Task: estimate the DFT-PBEsol result for HgZn₄Se₂Te₃ (R3m) (uniaxial strain ∥ [112̄0]: -2.4%).
Answer: volume per atom 26.6 Å³/atom